Simulation summary

Tetrakis(ethylmethylamido)hafnium adsorbed on a full inhibitor layer of (dimethylamino)trimethylsilane (bound by SiMe3(NMe2) + H* → SiC3H9* + C2H7N; 2.8 per nm²), less one molecule per cell, on amorphous SiO2 with 4.1×10¹⁴ OH/cm² (1.45 nm² cell) was studied in transition-state theory on r²SCAN+rVV10 (remark: not checked against measurements; one patch of a glass that a learned potential made; the slab has a lower form; with estimated vibrations), where its log10 of the rate constant of molecular desorption in s⁻¹ (150 °C) equals 12.0.